DFT results

Crystal; Symmetry; Case; Theory; Mean outward relaxation of the nearest neighbours around the defect [Å]; Maximum atomic displacement in the host lattice [Å]
Ti₂CN; P4/mmm; neutral missing N atom, supercell of 32 atoms; DFT-PBEsol; 0.102; 0.111
CsSb₂S₄; P1̄; neutral missing S atom (site 4 of 4), supercell of 28 atoms; DFT-PBE; -0.113; 0.382